Computed values

With TPSS, we obtain for lithium chromium sulfide (LiCrS₂) (space group P3̄m1) (fixed LiCrSe₂ cell) a net spin moment of 0.75 Bohr magnetons per atom.
With MS1, we obtain for barium molybdenum selenide (BaMoSe₃) (space group P6₃/mmc) (under 3 GPa pressure) a net spin moment of 0.27 Bohr magnetons per atom.
With r2SCAN, we obtain for Cr2Cu5Ni (space group I4/mmm) (on the lattice of Cr2Co5Ni) a net spin moment of 1.11 Bohr magnetons per atom.
Calculations on the Eu-Mg-Y compound Eu₃Mg₄Y (space group P4/mmm) with r2SCAN yield a net spin moment of 2.74 Bohr magnetons per atom.